With PBEsol, we obtain for NiO (R-3m) (+2.4% uniaxial strain along [0001]) a net moment of 0.00 μB/atom.